Computed values

1. cubic Ti₈CN₇ (Fm3̄m, No. 225): r²SCAN magnetic moment per atom 0.0 Bohr magnetons per atom